compound, space group, case, functional, mean distance from Be to 4 C neighbours (for the defect's Be) [Å]
4H-SiC, P63mc, "Be substituting for Si, 4H host, defect with charge -2 and trigonal C3v symmetry", HSE06 at r²SCAN's lattice, 1.903